First-principles data

formula	symmetry	functional	cell volume per atom [Å³/atom]
AuPdLa₂	P2₁/m	r²SCAN	26.7
CoPd2Ag	R-3m	r²SCAN	14.7
AlSBr	C2/m	r²SCAN+rVV10	25.9
Ac2H4Te	R-3m	r²SCAN	18.9
NiMgNaIO₆	P312	r²SCAN	12.3
PuScRbBr₆	P3̄1c	r²SCAN+U	38.9
GaCu₂Ti₂	P4/mbm	r²SCAN	14.5
NpTlGeO₅	C2/c	r²SCAN	16.2
HfTi2Ni3PdAs4	Pm	r²SCAN	15.5
Cu₂CsIBrCl	P2₁/m	r²SCAN+rVV10	28.7
Sn₂Au₉La	R3̄m	r²SCAN	20.9
PdNi₆Ca₃B₂	R3̄m	r²SCAN	13.7